Simulation summary

r2SCAN+U gives MnFeNb4O12 (P2_12_12, No. 18) a density of 5.32 g/cm³ and an energy above competing phases of 1 meV/atom.